At the r2SCAN+rVV10 level, CsGeSbCl6 (R3m) shows an enthalpy of formation of -1.3 eV per atom.
According to r2SCAN+rVV10, trigonal CsNaAsH (P3m1) has an enthalpy of formation of -0.5 eV per atom.
At the r2SCAN meta-GGA level, Ba2Ca(BO3)2 (C2/m) shows an enthalpy of formation of -3.1 eV per atom.
According to GGA-PBE, theta-copper dialuminide (I4/mcm) has an enthalpy of formation of -0.2 eV per atom. As measured, CuAl2 (I4/mcm) has a formation enthalpy of -9.75 kcal/mol (298 K).
According to r2SCAN meta-GGA, monoclinic Li5Sc2TaO8 (C2) has an enthalpy of formation of -3.0 eV per atom.
According to r2SCAN meta-GGA, Ca2Ga2As (P-3m1) has an enthalpy of formation of -0.9 eV per atom.
According to r2SCAN+rVV10, Th3B2C3 (P2/m) has an enthalpy of formation of -0.5 eV per atom.
At the HSE06+D3 level, tetragonal MgCdS2 (I-42d) shows an enthalpy of formation of -1.2 eV per atom.
According to r2SCAN+rVV10, monoclinic molybdenum trioxide (Cc) has an enthalpy of formation of -2.1 eV per atom. In the lab, MoO3 (MoO3 type, Pnma) shows a formation enthalpy of -745.6 kJ/mol (298 K).
According to r2SCAN+D4, rhombohedral GaNbF6 (R-3) has an enthalpy of formation of -3.0 eV per atom.
At the r2SCAN meta-GGA level, cubic LiCaH3 (Pm-3m) shows an enthalpy of formation of -0.6 eV per atom.
According to GGA-PBE, hexagonal MgAuSb (P63mc) has an enthalpy of formation of -0.3 eV per atom.